First-principles data

Calculations on boron at an interstitial site in zinc blende gallium monoarsenide in No. 216 (charge state -1) with DFT (PBEsol) (remark: from a small supercell, whose images affect the defect strongly) yield a distance between B and its nearest Ga neighbour of 2.01 Å, a spring constant for stretching between boron and the closest gallium atom of 11.0 eV/Å², a distance between B and its 2 nearest As neighbours of 2.05 Å, a longitudinal force constant ΦL(B–As) for the 2 As atoms nearest to B of 8.5 eV/Å², a B–Ga distance to the 2nd nearest Ga atom of 2.14 Å and a B–Ga stretching force constant for the 2nd nearest Ga atom of 6.2 eV/Å².